Calculated properties

| Formula | Case | Theory | Shortest C–H distance between the molecule and an inhibitor (C in the molecule, H in the inhibitor) [angstrom] | Height of the precursor Mo atom above the topmost heavy atom of the undisturbed layer [angstrom] | net charge of the adsorbed molecule by Bader charge analysis [e] |
|---|---|---|---|---|---|
| bare TiN(100) | Mo(CO)6 adsorbed on a full inhibitor layer of octylphosphonic acid (bound by OctPO3H2 → PC8H18O3* + ½ H2; 5.0 per nm²), 1.78 nm² cell | r2SCAN+rVV10 | 2.65 | 2.2 | -0.02 |